Calculated properties

| formula | space group | case | theory | remark | result | experimental value |
|---|---|---|---|---|---|---|
| rhombohedral BaSrO2 | R-3m | yttrium atom occupying a strontium lattice site (YSr), 1/7 substitution | DFT-PBEsol | - | computed largest gap near E_F 2.299 eV; computed HOMO-LUMO gap 0.000 eV | - |
| NbW2MoSe8 | Pmm2 | - | PBE+D3(BJ) | - | lattice parameter a 3.318 Å; b lattice parameter 12.64 Å; lattice parameter c 5.748 Å | - |
| Ga2AlN3 | P63mc | neutral N vacancy (next to 4 Ga), 48-atom cell | HSEsol | doubtful | net μ_spin per cell 0.500 μ_B; maximum site-projected spin moment 0.026 μ_B | - |
| corundum-type In2O3 | R-3c | (0001) surface, 12.1 Å film | HSE06@PBE | - | computed direct band gap 2.711 eV | bulk In2O3 (Ia-3): band gap = 2.6 eV |
| MgGe2ZnO4 | Cmmm | - | RPBE | doubtful: it includes the strain energy of another functional's geometry | mixing enthalpy with respect to Cmmm Mg3ZnO4 and Cmmm Ge3ZnO4 69.90 meV per atom | - |
| orthorhombic SnHfS3(010) surface | Pnma | 7.4 Å thick | DFT (LDA) | - | computed direct band gap 1.560 eV | - |
| Ta | Im-3m | (111) surface, 10.4 Å film | DFT-PBEsol | - | mean NN distance 2.721 Å; slab thickness d between the centres of the outermost atoms 8.872 Å; shortest interatomic distance 2.609 Å | - |
| MgZnSSe | P3m1 | (11-20) surface, 6.1 Å film | HSEsol | - | conduction band minimum below the vacuum level 3.11 eV | - |
| tellurium-I | - | - | HSEsol | - | computed direct band gap 0.586 eV | band gap = 0.33 eV (hexagonal) |
| hexagonal TaNbCr4 | P63mc | - | optB88-vdW | doubtful: it includes the strain energy of another functional's geometry | mixing enthalpy with respect to P63/mmc TaCr2 and P63/mmc NbCr2 -0.169 meV per atom | - |
| orthorhombic ScVAl2(110) surface | Pmmm | 9.1 Å thick | DFT-PBE | - | density of states within about 0.2 eV of the Fermi energy 1.200 states/eV per atom | - |
| tetragonal CoNiAl2 | I4/mmm | - | EAM (force field) | without LO-TO splitting | maximum zone-center phonon frequency (no LO-TO splitting) 375 1/cm | - |
| tetragonal Th4As3PTe4 | I-42m | - | DFT-PBEsol | - | ΔH_f -1.19 eV atom⁻¹ | - |
| trigonal Ti2NbMoN4 | P3m1 | neutral titanium on the molybdenum site (TiMo), 32-site supercell, all Δμ = 0 relative to the elemental phases | DFT-PBE | - | energy of formation -2.58 eV | - |
| GaAs | P3m1 | Ge substituting for Ga, 1 in 18 | PET-OMat-S (machine-learned potential) | - | substitution energy 0.93 eV | - |
| Cd3SSe2 | P3m1 | - | DFT-r2SCAN | - | computed largest gap near E_F 1.136 eV; computed HOMO-LUMO gap 1.136 eV | - |
| PtTeSe | - | sheet | DFT-HSE06 | doubtful | IP 5.23 eV | - |
| Mo3ReTe8 | Pmm2 | Sb substituting for Te (site 4 of 4), 12.5% Sb | r2SCAN+rVV10 | - | lattice parameter a 3.585 Å; b lattice parameter 13.64 Å; lattice parameter c 6.114 Å; average distance from the dopant site to its 3 nearest neighbors 2.736 Å; ΔV/V (per-atom volumes) -2.702 % | - |
| orthorhombic Ag5CuSn2 | Pmm2 | - | DFT-r2SCAN | - | density of states within about 0.4 eV of the Fermi energy 0.247 states/eV per atom | - |
| rhombohedral MgS2(11-20) surface | R-3m | 3.9 Å thick | DFT-HSE06 | - | computed direct band gap 3.072 eV | - |
| monoclinic Fe5CoNi4(110) surface | P2/m | 4.3 Å thick | DFT-PBEsol | - | mean NN distance 2.351 Å; slab thickness d between the centres of the outermost atoms 3.504 Å; shortest interatomic distance 2.324 Å | - |
| orthorhombic TiW | Cmmm | neutral tungsten vacancy (VW), 32-atom simulation cell | DFT-PBE | - | density of states within about 0.4 eV of the Fermi energy 1.334 states/eV per atom | - |
| dhcp copper | - | neutral copper vacancy (VCu) (site 1 of 2), 36-site supercell, all Δμ = 0 relative to the elemental phases | GFN1-xTB (tight binding) | - | energy of formation 0.21 eV | - |
| orthorhombic HfZrTiGeO8 | Pmmm | - | MACE-MPA-0 (machine-learned potential) | - | average volume per atom 11.6 Å³ per atom | - |